Calculated properties

* Co3Gd (R-3m, no. 166), 155Gd Mössbauer spectrum: r²SCAN average Mössbauer isomer shift (IS) referenced to a source in a matrix of SmPd3 0.10 mm/s
* Ga4Cu2YCa (Amm2, no. 38): r²SCAN elastic constant C44 44.5 GPa, elastic constant C55 46.6 GPa, elastic constant C66 80.7 GPa